Simulation summary

We ran transition-state theory on r²SCAN+rVV10 (no better than guessing on published processes) on the initial uptake of Mo(CO)6 after the inhibitor benzenethiol (100 Pa; a full layer wherever it stays) on bare Mo(110) versus amorphous Si3N4 with 4.3 NH2 and 4.3 NH per nm² (precursor at 10 Pa) (remark: this method missed its lab check on sticking probabilities; first steps on ideal surfaces, not a film's selectivity; one patch of a glass that a learned potential made; the slab has a lower form; this approach missed its lab check on selectivity; uptake on Mo(110) may be too high) and found that its log10 of the uptake rate ratio of Mo(110) to Si3N4 at 150 °C is 5.6, its log10 of the uptake rate ratio of Mo(110) to Si3N4 at 250 °C is 3.9 and its log10 of the uptake rate ratio of Mo(110) to Si3N4 at 350 °C is 2.7.